| compound | space group | system | method | remark | result |
|---|---|---|---|---|---|
| Rb2SnPbAsBi | P3m1, trigonal | ordering with P3m1 symmetry, 0% of pairs unlike | GGA-PBEsol | - | volume 37.2 Å^3/atom |
| V2Zr2Se7Te | Pm, monoclinic | lattice parameters set to Hf2Zr2Se7Te values | vdW-DF | - | total magnetic moment per atom 0.19 Bohr magnetons per atom |
| Mg4WTe3O16 | C2, monoclinic | (001)-plane biaxial strain: -2% | r²SCAN | - | strain energy 8.616 meV per atom; mean in-plane normal stress in the tension-positive convention -6.173 GPa |
| CrCl2 | Cmc2_1, orthorhombic | - | HSE06+D3 | not the ground state | calculated band gap 3.34 eV |
| PtCo3Ga4 | R3 | - | SevenNet-l3i5 (machine-learned potential) | - | formation energy -0.36 eV atom⁻¹ |
| Ba3FeSb2O6 | P-3m1, trigonal | - | r²SCAN | - | formation energy -2.08 eV atom⁻¹ |
| BN | P-6m2, hexagonal | - | r2SCAN+rVV10 | doubtful | mh* (harmonic average over directions) 0.943 m₀ |
| PbSeS | P4/mbm | - | r²SCAN | - | lattice parameter a 6.323 angstrom; c 7.670 angstrom; density 6.893 g/cm3; average nearest-neighbor distance 2.529 angstrom |
| Rh3Ir | P6_3/mmc, hexagonal | - | GGA-PBEsol | - | volume 13.7 Å^3/atom |
| V3GaC2 | P6_3/mmc, hexagonal | - | r²SCAN | - | volume 10.8 Å^3/atom |
| NiCo6Ge | P-6m2, hexagonal | (0001)-plane biaxial strain: -0.75% | HSE06 | doubtful: the run may have ended in a false, metastable or unconverged electronic or spin state | density of states N(E) averaged over approximately EF ± 0.2 eV 0.329 states/eV per atom; spin polarization P close to the Fermi level -28.81 %; maximum local spin moment 2.004 Bohr magnetons |
| BaNbP2 | R-3m, rhombohedral | - | GGA-PBEsol | - | density of states N(E) averaged over approximately EF ± 0.2 eV 0.599 states/eV per atom; average electron speed at the Fermi level 3.760 10⁵ m/s; arithmetic mean of the Voigt and Reuss shear moduli 53.01 GPa; E_Hill 132.8 GPa; C11 145.8 GPa; C12 40.47 GPa |